Zn$_2$SrBa$_3$As$_2$Sb$_2$ (Pm) was studied in PET-OMat-S (machine-learned potential), where its lowest optical phonon frequency at Γ (imaginary shown as negative) equals 28.27 cm^-1. Within LDA, NiCo$_3$Ta$_2$ (R-3m) is found to have a DOS within ~0.4 eV of E$_F$ of 1.355 states/eV per atom. Within PET-OMat-S (machine-learned potential), ZnHg$_2$CdS$_4$ (Cm) (uniaxial strain ε = -0.5% along [100]) (remark: without LO-TO splitting) is found to have a maximum zone-center phonon frequency (no LO-TO splitting) of 295 cm^-1. Al$_4$InSbAs$_4$ (R3m) was studied in PET-OMAD-S (machine-learned potential), where its heat of formation equals -0.29 eV atom⁻¹.